Computed values

formula & symmetry & method & plasma frequency [eV] & rms Fermi velocity [×10⁵ m/s] & resistivity times mean free path [×10⁻¹⁶ Ω m²] & lowest plasma frequency [eV] & highest plasma frequency [eV] & resistivity times mean free path along best axis [×10⁻¹⁶ Ω m²] \\
\hline
Y2PdGa12 & P4/nbm & r2SCAN & 3.78 & 6.88 & 26.5 & 2.50 & 4.28 & 21.5 \\
Y2AlSi & P21/m & r2SCAN & 2.31 & 3.75 & 36.5 & 0.90 & 3.76 & 14.2 \\